Computed values

compound, space group, system, functional, remark, result
YAgCuIn, F-43m, on the lattice of ScAgCuIn, PBEsol, -, λep 0.271; mean free path of electrons at 300 K 11.23 nm
Ti3C2, C2/m, -, r2SCAN, -, λep 0.232; mean free path of electrons at 300 K 8.922 nm
C4 Ta1 Zr3, Pm-3m, lattice parameters set to TaTi3C4 values, r2SCAN, -, λep 0.342; mean free path of electrons at 300 K 15.13 nm
Cu3Au-type VIr3, -, lattice parameters set to TiIr3 values, PBEsol, -, λep 0.312; mean free path of electrons at 300 K 9.218 nm
PtGe2 (platinum digermanide), Pnnm, -, r2SCAN, -, λep 0.470; mean free path of electrons at 300 K 6.587 nm
Pd (palladium), -, -, PBEsol, -, λep 0.329; mean free path of electrons at 300 K 7.673 nm
Al2 Hf1 Si1, Cmcm, -, r2SCAN, -, λep 0.319; mean free path of electrons at 300 K 9.857 nm
Ag2 Mg1, C2/c, -, PBEsol, -, λep 0.195; mean free path of electrons at 300 K 28.23 nm
ordered LaAl1.5Ga0.5, Pmm2, lattice parameters set to La2Al3Si values, PBEsol, -, λep 0.474; mean free path of electrons at 300 K 4.482 nm
Ir4 Sc3 Ti1, P4/mmm, -, PBEsol, doubtful, λep 0.281
Al1 Ni4 Y1, Cmmm, -, r2SCAN, -, λep 0.181; mean free path of electrons at 300 K 11.42 nm
Ag1 Au1 Ca1 La1, F-43m, -, r2SCAN, -, λep 0.471; mean free path of electrons at 300 K 5.317 nm